DFT results

Calculations on an Al_Ga center (8-fold site) in CaRhGa₃ (I4mm, No. 107) (on 1 of 15 sublattice sites) with MACE-MPA-0 (machine-learned potential) yield a substitutional energy of -0.2 eV. With DFT-HSE06, we obtain for a Si_Ga center (next to 4 Sb) in InGa₃P₂Sb₂ (P-4m2, No. 115) (on 1 of 12 sublattice sites) (remark: doubtful) a substitutional energy of 1.6 eV. Calculations on Lu substituting for Sn in rock-salt SnSe (Fm-3m) (1 in 16) with DFT-HSE06 (remark: doubtful) yield a substitutional energy of -3.0 eV. With SevenNet-l3i5 (machine-learned potential), we obtain for an Os_Ru center in RuAl₂ (Fddd, No. 70) (on 1 of 8 sublattice sites) a substitutional energy of 0.3 eV. With SG4, we obtain for Pt substituting for Sn in Sn6SiO8 (I-4m2) (1 in 12) a substitutional energy of 3.8 eV. Calculations on a Bi_Cu center in chalcopyrite CuBSe₂ (on 1 of 10 sublattice sites) with DFT-PBEsol yield a substitutional energy of 3.9 eV. Calculations on a Cl_Se center (site 3 of 7) in In₂Ga₆Se₇S (P3m1, No. 156) (on 1 of 21 sublattice sites) with PET-OMat-S+D3(BJ) (machine-learned potential) yield a substitutional energy of 0.1 eV. With rVV10, we obtain for a Pb_Bi center (site 2 of 3) in Bi₃SbSe₃Te₃ (Cm, No. 8) (on 1 of 9 sublattice sites) a substitutional energy of 0.1 eV. With DFT-r2SCAN, we obtain for an Au_Cu center (4-fold site) in alpha-copper(II) orthovanadate (on 1 of 6 sublattice sites) a substitutional energy of 1.8 eV. Calculations on a N_B center (9-fold site) in ZrNbB₂ (C2, No. 5) (on 1 of 14 sublattice sites) with r2SCAN+SOC yield a substitutional energy of 1.0 eV. Calculations on a Sc_Ca center (12-fold site) in Ca₂AsH (Cmcm, No. 63) (on 1 of 16 sublattice sites) with optB88-vdW (remark: doubtful: it includes the strain energy of another functional's geometry) yield a substitutional energy of 0.6 eV. Calculations on an Au_Mn center in L12 MnNi₃ (Pm-3m, No. 221) (on 1 of 8 sublattice sites) with DFT-r2SCAN yield a substitutional energy of 1.7 eV.